Calculated properties

Task: estimate the r2SCAN meta-GGA result for niobium monophosphide (NbP) (I4<sub>1</sub>md, #109).
Answer: ⟨V<sub>Bader</sub>⟩(Nb) 13.9 Å3 and ⟨V<sub>Bader</sub>⟩(P) 18.0 Å3

Task: estimate the r2SCAN+rVV10 result for Ta2PtTe6 (C2/m).
Answer: ⟨V<sub>Bader</sub>⟩(Pt) 23.3 Å3, ⟨V<sub>Bader</sub>⟩(Ta) 15.3 Å3 and ⟨V<sub>Bader</sub>⟩(Te) 32.2 Å3

Q: What does r2SCAN meta-GGA give for Co<sub>3</sub>FeV<sub>12</sub> (Pmmm, #47)?
A: The ⟨V<sub>Bader</sub>⟩(V) is 11.0 Å3, the ⟨V<sub>Bader</sub>⟩(Fe) is 16.0 Å3 and the ⟨V<sub>Bader</sub>⟩(Co) is 16.1 Å3.

Q: What does r2SCAN+rVV10 give for GaCsAsH (P3m1, #156)?
A: The ⟨V<sub>Bader</sub>⟩(Cs) is 35.5 Å3, the ⟨V<sub>Bader</sub>⟩(Ga) is 17.4 Å3, the ⟨V<sub>Bader</sub>⟩(As) is 33.9 Å3 and the ⟨V<sub>Bader</sub>⟩(H) is 9.4 Å3.

Q: What does r2SCAN+rVV10 give for GeIr<sub>2</sub>Se<sub>5</sub> (P2/m, #10)?
A: The ⟨V<sub>Bader</sub>⟩(Ge) is 15.6 Å3, the ⟨V<sub>Bader</sub>⟩(Ir) is 17.6 Å3 and the ⟨V<sub>Bader</sub>⟩(Se) is 24.0 Å3.

Q: What does r2SCAN meta-GGA give for CaCo4B4 (P42/n)?
A: The ⟨V<sub>Bader</sub>⟩(Ca) is 11.7 Å3, the ⟨V<sub>Bader</sub>⟩(Co) is 10.7 Å3 and the ⟨V<sub>Bader</sub>⟩(B) is 8.9 Å3.

Task: estimate the r2SCAN meta-GGA result for NaC3O3 (Fddd).
Answer: ⟨V<sub>Bader</sub>⟩(Na) 8.7 Å3, ⟨V<sub>Bader</sub>⟩(C) 7.1 Å3 and ⟨V<sub>Bader</sub>⟩(O) 16.6 Å3

Task: estimate the r2SCAN+rVV10 result for C<sub>3</sub>H<sub>6</sub>N<sub>4</sub>O<sub>3</sub> (C2/c, #15).
Answer: ⟨V<sub>Bader</sub>⟩(C) 3.9 Å3, ⟨V<sub>Bader</sub>⟩(H) 2.4 Å3, ⟨V<sub>Bader</sub>⟩(O) 15.8 Å3 and ⟨V<sub>Bader</sub>⟩(N) 14.0 Å3

Task: estimate the r2SCAN meta-GGA result for BiGdO<sub>4</sub> (C2/c, #15).
Answer: ⟨V<sub>Bader</sub>⟩(Gd) 14.1 Å3, ⟨V<sub>Bader</sub>⟩(Bi) 13.2 Å3 and ⟨V<sub>Bader</sub>⟩(O) 13.5 Å3

Task: estimate the r2SCAN meta-GGA result for TiRhPdAl (I-4m2).
Answer: ⟨V<sub>Bader</sub>⟩(Ti) 9.4 Å3, ⟨V<sub>Bader</sub>⟩(Rh) 21.1 Å3, ⟨V<sub>Bader</sub>⟩(Pd) 19.6 Å3 and ⟨V<sub>Bader</sub>⟩(Al) 7.6 Å3

Task: estimate the r2SCAN meta-GGA result for Y4ZrIn5 (P4/mmm).
Answer: ⟨V<sub>Bader</sub>⟩(Y) 18.5 Å3, ⟨V<sub>Bader</sub>⟩(Zr) 19.6 Å3 and ⟨V<sub>Bader</sub>⟩(In) 31.8 Å3

Task: estimate the r2SCAN meta-GGA result for ordered VW<sub>0.8</sub>Mo<sub>0.2</sub> (P4/mmm, #123).
Answer: ⟨V<sub>Bader</sub>⟩(V) 10.3 Å3, ⟨V<sub>Bader</sub>⟩(W) 18.7 Å3 and ⟨V<sub>Bader</sub>⟩(Mo) 17.6 Å3